Simulation summary

Calculations on the gas-phase ligand exchange RhF6 + SiCl4 → RhClF5 + SiCl3F with ωB97X-D3(BJ) yield a d(Rh-F) for the reacting bond of reactant 1 of 1.81 Å, a Mayer bond order in reactant 1 of the Rh–F bond involved in the reaction of 0.90, a q(Rh) (Hirshfeld, reactant 1) of 1.05 e, a length of the reacting Si–Cl bond in the second reactant of 2.02 Å, a Mayer bond order (MBO) of the reactive Si–Cl bond in the second reactant of 1.25 and a Si Hirshfeld charge (reactant 2) of 0.34 e.

Calculations on the pre-reactive complex for the protonolysis reaction Rh(OH)2F4 + H2O → Rh(OH)3F3 + HF in the gas phase (spin multiplicity 4) with ωB97X-D3(BJ) yield a Rh–F separation for the bond that undergoes scission in the reaction of 1.90 Å, a Rh–F Mayer BO (bond cleaved in the reaction) of 0.68, a H–O separation for the bond that undergoes scission in the reaction of 0.99 Å, a H–O Mayer BO (bond cleaved in the reaction) of 0.91, a distance between the Rh and O atoms that become bonded in the reaction of 3.27 Å and a Rh-O Mayer bond order (bond formed by the reaction) of 0.03.